Simulation summary

compound & space group & system & method & remark & result \\
\hline
monoclinic In$_{2}$Sr$_{2}$O$_{2}$Te$_{3}$ & C2/m & at the lattice parameters of Sr$_{2}$Bi$_{2}$O$_{2}$Te$_{3}$ & DFT-r2SCAN & - & theoretical smallest direct gap 0.994 eV \\
CSi3 & P-3m1 & - & DFT-PBEsol & without LO-TO splitting & highest zone-center phonon frequency 735 cm⁻¹ \\
rhombohedral Ga$_{3}$Al$_{4}$P$_{6}$Bi & R3m & - & DFT-PBEsol & - & volume 22 Å³ per atom \\
defect chalcopyrite Ga$_{2}$ZnSe$_{4}$ & - & - & DFT (LDA) & - & formation energy -0.6 eV per atom \\
tetragonal Li$_{2}$Ca$_{2}$SeTeF$_{2}$ & P4mm & - & vdW-DF3-opt2 & - & formation energy -2.5 eV per atom \\
hexagonal ZrHfCSb & P6$_{3}$mc & - & HISS+SOC & - & volume 17 Å³ per atom \\
SrFe2Sb2 & P-3m1 & - & MS-B86bl & - & density of states within about 0.2 eV of the Fermi level 0.639 states/eV per atom; spin polarisation near the Fermi level -38.13 %; largest spin moment on one atom 2.756 μB \\
tetragonal Al$_{8}$CuTi$_{2}$ & P4/mmm & - & vdW-DF3-opt2 & - & volume 16 Å³ per atom \\